## InGaZnO4 (amorphous, quench rate = 270 K/ps), O atom (bonded to 1 In, 1 Ga and 1 Zn; 2.72 Å from the defect) at interstitial H (charge +1; as a hydroxyl; nearest metals Zn at 2.5 Å, In at 2.8 Å, In at 2.8 Å, Ga at 3.0 Å and In at 3.1 Å)
LAK on r2SCAN geometries results
remark: such values missed their lab check; a learned potential made the glass
¹⁷O quadrupole coupling C_Q (eQV_zz/h): 4.46 MHz